{"compound": "amorphous InGaZnO4", "system": "O atom (bonded to 2 Ga and 1 Zn; 3.84 Å from the defect) at an O vacancy holding two H (charge +2; as one H on metal and a hydroxyl; the missing O was bonded to 2 Ga and 1 Zn; nearest metals Ga at 1.8 Å, Ga at 1.9 Å, Zn at 2.5 Å, Zn at 3.9 Å and Ga at 3.9 Å)", "method": "LAK on r2SCAN geometries", "remark": "such values missed their lab check; a learned potential made the glass", "oxygen-17 quadrupolar coupling C_Q [MHz]": 4.21}